When O4SnSr2 (P4_2/ncm) is calculated with PBEsol, the optical transition energy (median) is 8.412 eV.
We ran PBEsol on Rb2VSeCl5 (I4mm) (on the lattice of Rb2NbSeCl5) and found that its optical transition energy (median) is 3.566 eV.